Computed values

PET-OMat-S (machine-learned potential) predicts that Y₃Au₂In (space group P4/mmm, No. 123) has a formation energy of -0.76 eV/atom.
r2SCAN+SOC predicts that SrPd₂SiAs (space group I4mm, No. 107) has a formation energy of -0.84 eV/atom.
GGA-PBEsol predicts that CaIr₂SiSn (space group I4mm, No. 107) has a formation energy of -0.68 eV/atom.
GGA-PBEsol gives SmOsGe3 (space group I4mm) a formation energy of -0.44 eV/atom.
GGA-PBEsol gives In3P2Sb (space group P-4m2) a formation energy of -0.13 eV/atom.
vdW-DF3-opt2 gives PdAlF₆ (space group C2/m, No. 12) a formation energy of -2.33 eV/atom.
TM gives Hf2ZrRuN4 (space group P-6m2) a formation energy of -1.06 eV/atom.
BEEF-vdW predicts that K₂SrCd₂S₄ (space group C2/m, No. 12) (remark: doubtful: it includes the strain energy of another functional's geometry) has a formation energy of -1.22 eV/atom.